Computed values

Mn2NiO8, ultrathin sheet / r2SCAN meta-GGA / electron affinity 7.0 eV
La2Y4Sn3O2 in I4/mmm, (101) surface, 9.1 Å film / MS1 / electron affinity 2.5 eV
monoclinic BeS2Zn in Cm, no. 8, (11-20)-oriented surface, slab thickness = 7.2 Å / DFT-LDA / electron affinity 3.4 eV
orthorhombic Ga2InP2Sb in Imm2, no. 44, (100)-oriented surface, slab thickness = 8.1 Å / HLE16 / electron affinity 4.6 eV
monoclinic Br2Cl4Rb2Zr in C2/m, no. 12, (010)-oriented surface, slab thickness = 7.2 Å / r2SCAN+SOC / electron affinity 3.6 eV
trigonal Br6CrLiRb2 in P-3m1, no. 164, (10-10)-oriented surface, slab thickness = 12.6 Å / DFT (PBEsol) / electron affinity 3.7 eV
monoclinic tin(II) iodide in C2/m, no. 12, ultrathin sheet, thickness 1 layer / rVV10 / electron affinity 4.0 eV
Hf4ZrSe8Te2, neutral Zr-on-Hf antisite (site 2 of 4) in a sheet, 30-atom cell / sX-LDA (remark: doubtful: the cell may not be fully relaxed) / electron affinity 5.3 eV
WTe2 in P-6m2, sheet, 2 layers / HISS+SOC / electron affinity 3.6 eV
ScInZnSe3 in P21/m, (010) surface, 7.8 Å film / TASK / electron affinity 3.0 eV
monoclinic scandium(III) telluride in C2/m, no. 12, (010)-oriented surface, slab thickness = 6.1 Å / DFT-LDA / electron affinity 4.3 eV
gallium nitride, (110) slab, ≈8 Å thick, Ga → Sc substitution at the outermost Ga sites / HSE06 hybrid DFT / electron affinity 1.9 eV
rhombohedral AlAsInSb in R3m, no. 160, (11-20)-oriented surface, slab thickness = 4.3 Å / HSE06 hybrid DFT / electron affinity 3.4 eV
GaAl4N5 in I-4, (100) surface, 13.9 Å film / HSE06 hybrid DFT / electron affinity 4.5 eV
monoclinic ordered SnS0.5Se1.5 in Cm, no. 8, ultrathin sheet, thickness 1 layer / rVV10 (remark: doubtful) / electron affinity 5.5 eV
monoclinic HfPtS4 in C2/m, no. 12, ultrathin sheet, 2-layer stack / r2SCAN+D3(BJ) / electron affinity 5.0 eV